MoW2Ge2Si4 [Fmm2, orthorhombic], tungsten-site vanadium (next to 2 Ge and 8 Si), 1 in 6
functional: r2SCAN+SOC
remark: doubtful: it includes the strain energy of another functional's geometry
substitution energy: -0.4 eV

Cu2ZnGeSe4 [I-4], Ag substituting for Cu (site 1 of 2), 1 in 8
functional: PET-OMAD-S (machine-learned potential)
substitution energy: 0.3 eV

Mo2WNbS8 [P1, triclinic], As_S (site 5 of 8), 1 in 24
functional: r2SCAN+D3(BJ)
substitution energy: 2.1 eV

ordered AlP0.75As0.25 [P-4m2, tetragonal], Ge_P (site 2 of 2), under +1.5% of biaxial strain in the (001) plane, 1 in 12
functional: MACE-MPA-0 (machine-learned potential)
substitution energy: 1.9 eV

GeBi2Te4 [R-3m], Sb substituting for Te (3-fold site), 1 in 16
functional: rev-vdW-DF2
substitution energy: 0.7 eV

Pt3S2Se4 [P3m1], Cl substituting for S (site 1 of 2), 1 in 8
functional: r2SCAN+D3(BJ)
substitution energy: 0.5 eV

Ga2InAsSb2 [P3m1, trigonal], Sn_Sb (next to 1 Ga and 3 In), 1 in 8
functional: BLYP
remark: doubtful: it includes the strain energy of another functional's geometry
substitution energy: 0.6 eV

Cu3InO2 [R-3m, rhombohedral], N_O, 1 in 8
functional: MACE-MPA-0 (machine-learned potential)
substitution energy: 2.5 eV

InAl2N3 [Cm], O substituting for N (site 2 of 6), 1 in 18
functional: GGA-PBEsol
substitution energy: -1.7 eV

PtAuSn4 [R-3m], Bi substituting for Sn (10-fold site), 1 in 16
functional: PET-MAD-S 1.6 (machine-learned potential)
substitution energy: 0.4 eV

PbSe [Cmcm], Te substituting for Se, 1 in 12
functional: rev-vdW-DF2
substitution energy: 0.5 eV

Sn2PtS2Se4 [Cm], Cl substituting for S (next to 2 Pt and 1 Sn), 1 in 6
functional: PET-MAD-S 1.6 (machine-learned potential)
remark: doubtful: it includes the strain energy of another functional's geometry
substitution energy: -0.1 eV

Pt2NaSe3 [P63mc, hexagonal], Br_Se (site 2 of 2), 1 in 12
functional: GGA-PBEsol
substitution energy: 0.7 eV

Pt2MoSi3 [Pmc21, orthorhombic], Ge_Si (next to 1 Mo, 5 Pt and 2 Si), 1 in 12
functional: PET-OMat-S (machine-learned potential)
substitution energy: 0.6 eV

ZnHg2Te3 [C2, monoclinic], In_Hg, 1 in 8
functional: LDA
remark: doubtful: it includes the strain energy of another functional's geometry
substitution energy: 0.1 eV

Ni3CoSi8 [Pm-3m, cubic], Al_Si, 1 in 16
functional: revPBE
remark: doubtful: it includes the strain energy of another functional's geometry
substitution energy: -0.6 eV

ordered In0.75Ga0.25Sb0.25P0.75 [R3m, rhombohedral], Sn_Ga, 1 in 4
functional: MACE-MPA-0 (machine-learned potential)
substitution energy: 0.8 eV

Ge2Si3C3Sn2 [P3m1, trigonal], N_C (site 1 of 3), 1 in 9
functional: GGA-PBEsol
substitution energy: -0.7 eV

ordered Hf0.5Zr0.5CuSi2 [P4mm, tetragonal], Ge_Si (site 1 of 3), 1 in 16
functional: GGA-PBE
substitution energy: 0.2 eV

ScYSi2O7 [C2, monoclinic], Sb_Si, 1 in 6
functional: GGA-PBEsol
substitution energy: 6.5 eV

HfTi3Si4 [Pm], W substituting for Hf, 1 in 4
functional: AM05
remark: doubtful: it includes the strain energy of another functional's geometry
substitution energy: 1.6 eV

3C-SiC, P_Si, 1 in 16
functional: GGA-PBE
substitution energy: 1.5 eV

CuCaH3 [Pm-3m, cubic], Co_Cu, 1 in 8
functional: GGA-PBEsol
substitution energy: -0.9 eV

orthorhombic CaCl2 [Pnnm, orthorhombic], Br_Cl, 1 in 16
functional: r²SCAN
substitution energy: 0.5 eV

AlFe2O4 spinel, Ge_Al, 1 in 4
functional: GGA-PBEsol
substitution energy: 3.2 eV

AlAs, Zn_Al, 1 in 16
functional: GGA-PBE
remark: doubtful
substitution energy: 1.2 eV

Hf3Si3P8 [Imm2], Zr substituting for Hf (site 1 of 2), 1 in 6
functional: optB88-vdW
remark: doubtful: it includes the strain energy of another functional's geometry
substitution energy: 0.1 eV

SnGe5 [P3m1, trigonal], Mn_Sn, 1 in 4
functional: GGA-PBE
substitution energy: 1.2 eV

ordered Ge0.4Si0.6 [Cm, monoclinic], P_Si (next to 1 Ge and 3 Si), 1 in 18
functional: GGA-PBE
remark: doubtful: it includes the strain energy of another functional's geometry
substitution energy: 0.5 eV

ordered WS1.5Te0.5 [Pmn21, orthorhombic], P_Te, 1 in 4
functional: PBE+D3(BJ)
substitution energy: 0.3 eV

ordered Sr0.5Ca0.5CuSb [P-3m1, trigonal], Pt_Cu, 1 in 8
functional: GGA-PBEsol
remark: doubtful: it includes the strain energy of another functional's geometry
substitution energy: -0.7 eV

GaAl2B3N3P3 [P-62m, hexagonal], Pb_Al, 1 in 6
functional: PBE+D3(BJ)
substitution energy: 4.2 eV